4H-carborundum (P6_3mc), complex formed by interstitial H and interstitial N, net magnetization 1 μB (q = +1), 0 μB (q = 0) by HSE06 (remark: such values missed their lab check) => relaxation energy (charge +1, from the geometry of charge 0) 0.48 eV, Huang Rhys factor (charge +1, from the geometry of charge 0) 5.6, effective phonon energy (charge +1, along the +1/0 configuration coordinate) 81 meV, relaxation energy (charge 0, from the geometry of charge +1) 0.51 eV, Huang Rhys factor (charge 0, from the geometry of charge +1) 5.6, effective phonon energy (charge 0, along the +1/0 configuration coordinate) 86 meV
the reaction Ti(CH3)2(Cp)* → Ti(CH3)(Cp)* + CH3* on N/Ti-terminated TiN(100) by optB88-vdW//rev-vdW-DF2 (remark: the same calculation in rev-vdW-DF2 missed its lab check) => activation barrier from the adsorbed reactant 1.13 eV
*CH2C + *O → *CHC + *OH on Cu(111) by harmonic transition-state theory on r2SCAN+rVV10//rev-vdW-DF2 (remark: the same calculation in rev-vdW-DF2 missed its lab check on barriers) => log10 of the forward rate constant in s⁻¹ (200 °C, per site at unit coverages) 5.6, log10 of the forward rate constant in s⁻¹ (300 °C, per site at unit coverages) 6.9, log10 of the forward rate constant in s⁻¹ (400 °C, per site at unit coverages) 7.8, log10 of the backward rate constant in s⁻¹ (300 °C, per site at unit coverages) 3.0
dissociative attachment process e + (COF)2 → O⁻ + CFCFO in the gas phase, parent molecule: oxalyl fluoride by PBE0-D3(BJ)//ωB97X-D3(BJ) (remark: not checked against measurements; a ground state's spin is unsure) => thermochemical threshold energy at 0 K 6.41 eV
dried amorphous SiO2, with strained, exposed Si and 1.4 free OH per nm², reaction O-H* + GeCl4 → O-GeCl3* + HCl, 1.45 nm² cell, gas at 10 Pa by transition-state theory on r2SCAN+rVV10 (remark: not checked against measurements; one patch of a glass that a learned potential made; the slab has a lower form) => Arrhenius activation energy of desorption of the gaseous product (250 °C) 0.19 eV, log10 of the prefactor of desorption of the gaseous product in s⁻¹ (250 °C) 14.4, log10 of the rate constant of desorption of the gaseous product in s⁻¹ (250 °C) 12.6
amorphous indium gallium zinc oxide with an atomic ratio of In:Ga:Zn = 2:2:1, O atom (bonded to 2 In and 1 Ga at 1.86 to 2.13 Å), pristine, quenched model 7 by r2SCAN (remark: such values missed their lab check; a learned potential made the glass) => quadrupole coupling C_Q of ¹⁷O 5.83 MHz, field-gradient asymmetry η 0.29
amorphous InGaZnO4 cooled from the melt at 270 K/ps, Zn atom (bonded to 3 O; to 4 O without the defect; 2.00 Å from the defect) at an O vacancy (charge 0; the missing O was bonded to 2 In, 1 Ga and 1 Zn; nearest metals Ga at 1.6 Å, In at 1.9 Å, Zn at 2.0 Å, In at 2.3 Å and In at 3.6 Å) by LAK on r2SCAN geometries (remark: such values missed their lab check; a learned potential made the glass) => quadrupole coupling C_Q of ⁶⁷Zn 38.2 MHz
p(2×2) asymmetric-dimer reconstruction of clean Si(100), Al atom (bonded to 3 Cl, and to Si of the surface) of intact adsorbed AlCl3, coverage = 0.85/nm2 by r2SCAN ΔSCF on r2SCAN+rVV10 geometries (remark: its lab check passed, but had no case like this; its calibration, in a metal, may not carry over) => core-level Al 2p3/2 binding energy (from the vacuum level of the adsorbate-free surface, calibrated to one measured line) 79.99 eV
a-Si3N4 with an areal density of 4.3 per nm² for NH2 and 4.3 per nm² for NH, reaction N-H* + HfCp2Cl2 → N-Hf(C5H5)2Cl* + HCl (HfCp2Cl2 = dichlorobis(cyclopentadienyl)hafnium) at a full inhibitor layer of acetic acid (bound by AcOH + NH2* → C2H3O2* + NH3; 4.3 per nm²), less one molecule per cell,, surface cell area 1.16 nm², p = 10 Pa by transition-state theory on optB88-vdW//r2SCAN+rVV10 (remark: not checked against measurements; its edge-sharing tetrahedra may be unusually reactive; one patch of a glass that a learned potential made; the slab has a lower form; with estimated vibrations) => log10 of the rate constant of the reaction from the adsorbed state in s⁻¹ (250 °C) -17.2
Si(001) with an overlayer of Si4O5N2, N dangling bond (backed by two Si) (charge -1; 3.8 Å into the amorphous Si4O5N2 from the interface; nearest its centre are N at 0.0 Å, Si at 1.6 Å and Si at 1.6 Å) in a stack by PBEsol on HSE06 geometries (remark: atoms' shifts narrowly missed their lab check; one small model of the interface) => initial-state O 1s binding-energy shift caused by the defect (one atom 3.8 Å from the defect's centre) -0.43 eV
pristine Ru(0001), HfI4 adsorbed on a full inhibitor layer of (dimethylamino)trimethylsilane (bound by SiMe3(NMe2) → SiC5H14N* + ½ H2; 1.9 per nm²), lateral cell area: 1.57 nm² by optB88-vdW//r2SCAN+rVV10 (remark: not checked against measurements) => molecular adsorption energy (negative if bound) -0.54 eV
threefold-coordinated Si atom bonded to two Si and one O, close to the HfO2/Si(001) interface, 0.6 Å into the Si from interface 2, the lower (001) face of Si against HfO2, total charge +1, reaction: Si-H + H on an anion → bare Si + H2 by HISS (remark: one path at one site in one model; the reactants have a lower arrangement; the same calculation in HSE06 missed its lab check) => energy of the initial state relative to the neutral dangling bond alone, H2 in the gas and a hole at the valence edge of Si -2.17 eV
L12 ZrPt3, r²SCAN geometry by PBEsol + Boltzmann transport with a constant mean free path (remark: the same calculation in r2SCAN missed its lab check; the mean Hall coefficient's sign depends on the scattering that is assumed) => ordinary weak-field Hall coefficient at 295 K (negative if electron-like) -31.7 ×10⁻¹⁰ m³/C
Rh2Al9 (P2_1/c), r2SCAN-relaxed structure, a < b < c by HSE06 + Boltzmann transport with a constant mean free path (remark: the same calculation in r2SCAN missed its lab check) => ordinary weak-field Hall coefficient at 295 K (negative if electron-like) (averaged over directions) 5.87 ×10⁻¹⁰ m³/C
gas-phase reaction (ZnF2)2 → 2 ZnF2 by ωB97M-V//ωB97X-D3(BJ) (remark: not checked against measurements) => bond dissociation energy at 0 K 1.31 eV
the aqueous reaction H2O + Si(OH)3(OSiF3) → SiF3(OH) + Si(OH)4, undissociated molecules at 1 mol/L in pure water, no explicit solvent by r2SCAN-D4/SMD//B3LYP-D4 (remark: checked against only a few measurements) => Gibbs energy of reaction at 25 °C -0.9 kJ/mol
Cu substituting for Al at the asymmetric 31° grain boundary (-5 -3 4)/(-3 2 1) in θ-CuAl2, lowest arrangement found, 3.63 antisite atoms per nm² by PBEsol (remark: not checked against measurements) => segregation energy from a substitutional site in bulk CuAl2 (negative if bound) (mean per antisite atom) -0.61 eV
on-top (AbA AbA) configuration of parallel double-layer WSe2, ε_biaxial = -1%, registry given bottom first, anions in caps by rev-vdW-DF2 (remark: not checked against measurements; sensitive to the choice of valence shells) => energy relative to AbA BcB stacking 70.23 meV per unit cell, interlayer spacing between the facing atomic planes 3.794 Å
the gas-phase ion-pair formation e⁻ + Rh(C2H4)2 → Rh(C2H4)⁻ + C2H4⁺ + e⁻ by B2GP-PLYP-D3(BJ)//ωB97X-D3(BJ) (remark: not checked against measurements) => thermochemical threshold energy at 0 K 11.54 eV
oxygen interstitial in a-Ga2O3, charge 0, as a peroxide ion, with O bonded to Ga at 1.88 Å, Ga at 2.08 Å, and O bonded to Ga at 1.88 Å, Ga at 2.01 Å by r2SCAN (remark: a learned potential made the glass) => O-O bond length 1.472 Å, highest harmonic wavenumber of the defect's atoms, with the host held 910 cm-1, mean Bader charge of that O -0.71 e
rutile TiO2–ZrO2 with (100) superlattice ordering, 1 and 1 cation planes in turn, stress-free, space group Cmc21 by r2SCAN+rVV10 (remark: not checked against measurements) => mean bond length of Zr 2.088 Å, shortest bond of Zr 2.073 Å, effective coordination number of Zr 6, largest displacement of Zr from its ideal site 0.06 Å, mean bond length of Ti 1.922 Å, shortest bond of Ti 1.808 Å
indium gallium oxide (amorphous, 1 In per 1 Ga), O atom (of a hydroxyl; neighbours In at 2.23 Å (which has 5 O), In at 2.27 Å (6 O), In at 2.43 Å (6 O); H at 0.980 Å; 0.98 Å from the defect) at an O vacancy holding two H (charge +2; as one H on metal and a hydroxyl; the missing O was bonded to 2 In and 1 Ga; nearest metals Ga at 1.9 Å, In at 2.3 Å, In at 2.3 Å, Ga at 3.6 Å and In at 3.7 Å) by LAK ΔSCF on r2SCAN geometries (remark: a learned potential made the glass; without the cell's charged background, about 0.2 eV higher per unit of positive charge) => core-level O 1s binding-energy shift (relative to its element's mean in the defect-free film) 1.63 eV
slab model of the monoclinic HfO2 (011) surface (P21/c, free-standing, 8 cation layers), after adsorption of 1 NH3 per 37 Å² on each of the two surfaces by r2SCAN+rVV10 (remark: not checked against measurements; sensitive to the arrangement of H; the k-mesh can miss a band edge) => ionisation energy (mean of both faces) 6.05 eV, electron affinity (mean of both faces) 1.48 eV, calculated band gap (counting any surface states) 4.57 eV
tellurantimony (antimony tritelluride), substitutional Sn on the Sb site, using elemental reference phases for the atomic chemical potentials by HSE06 (remark: an unsure finite-size correction; not checked against measurements) => formation energy with Fermi level in mid gap -0.47 eV, most stable charge with Fermi level in mid gap -1 e, formation energy with Fermi level at valence band top (charge -1) -0.25 eV
an isolated pair of neutral He and Fe atoms, lowest electronic state found, relative to the separate atoms by scalar-relativistic r2SCAN (remark: not checked against measurements) => interaction energy (1.2 Å apart) 4.091 eV, interaction energy (1.3 Å apart) 2.844 eV, interaction energy (1.4 Å apart) 1.908 eV, interaction energy (1.5 Å apart) 1.346 eV, interaction energy (1.6 Å apart) 1.003 eV, interaction energy (1.8 Å apart) 0.585 eV
pristine Mo(110), reaction GaMe3 → C3H8Ga* + H* (by C-H scission; GaMe3 = trimethylgallium) at a full inhibitor layer of aniline (bound by aniline → C6H6N* + ½ H2; 2.6 per nm²), lateral cell area: 1.54 nm² by rev-vdW-DF2//r2SCAN+rVV10 (remark: not checked against measurements; the inhibitors move aside, over an unknown barrier) => transition-state energy (relative to the separated reactants) 1.37 eV, activation barrier (from the adsorbed state) 1.97 eV, shift of the transition-state energy by the inhibitor (inhibited less uninhibited surface, each at its best site) 2.57 eV, reaction energy (from the separated reactants to the adsorbed products) -0.19 eV
wurtzite gallium mononitride (P6_3mc), complex formed by substitutional Al on the Ga site and a missing Ga atom, charge 0, spin 3/2, about Cs symmetry, nucleus: Ga with 4 N at 1.91 to 1.96 Å, 3.83 Å from the atom with the most spin, mean of 2 alike by DD-PBE0 on HSE06 geometries => net spin on the atom (in its Voronoi cell) -0.004 electrons
the fcc Cu(111) / fcc Al(111) junction, listed from the bottom up, matched at 9:7 surface cells, strained by up to 0.7%, each crystal's close-packed rows turned from the last one's by 19° by r2SCAN + Landauer transport (remark: this method missed its lab check; an idealized interface) => specific resistance 0.381 fΩ m², mean electron reflection probability (incident from the lower Cu) 24.7 %, mean electron reflection probability (incident from the upper Al) 39.0 %, Landauer conductance per area 0.8365 ×10¹⁵ S/m²
IrH2F + F⁺ + 2e⁻ channel in the electron ionization of gas-phase IrH2F2 by CCSD(T)//ωB97X-D3(BJ) (remark: not checked against measurements) => thermochemical threshold energy at 0 K 21.44 eV
*SiFI2 → *SiI2 + *F on t-MoSi2(112) (tetragonal phase, Si-terminated) by optB88-vdW//rev-vdW-DF2 (remark: not checked against measurements; a pose with a barely broken bond is lower) => reaction energy (each species adsorbed separately) -0.32 eV
Cl + Y system (two neutral atoms in free space), zero of energy at infinitely separated atoms, lowest electronic state obtained by scalar-relativistic PBE0 (remark: not checked against measurements) => interaction energy (0.5 Å apart) 1248.5 eV, interaction energy (0.6 Å apart) 715.4 eV, interaction energy (0.7 Å apart) 447.0 eV, interaction energy (0.8 Å apart) 292.0 eV, interaction energy (0.9 Å apart) 192.3 eV, interaction energy (1 Å apart) 126.1 eV
amorphous In-Ga-Zn oxide (In:Ga:Zn = 1:3:6), Zn atom (bonded to 4 O; 2.71 Å from the defect) at interstitial H (charge -1; as a hydroxyl; nearest metals Zn at 2.4 Å, Zn at 2.4 Å, In at 2.6 Å, Zn at 2.7 Å and Zn at 2.7 Å) by r2SCAN (remark: not checked against measurements; a learned potential made the glass; metals trap two of the electrons, and in HSE06 such forms are almost never as stable as charge +1; without the cell's charged background, about 0.2 eV higher per unit of positive charge; with the core hole its sign may differ) => initial-state Zn 1s binding-energy shift (relative to its element's mean in the defect-free film) -0.30 eV, initial-state Zn 1s binding-energy shift (relative to the same atom without the defect) -0.03 eV